Within r2SCAN with semicore states, a Ga atom (bonded to 4 O at 1.81 to 1.86 Å) (the higher in coupling of 2 such) in low-density amorphous InGaZnO4 (5.24 g/cm³) (defect-free, melt-quenched sample 8) (remark: such values missed their lab check; a learned potential made the glass) is found to have a NQCC C_Q for Ga-71 of 19.4 MHz.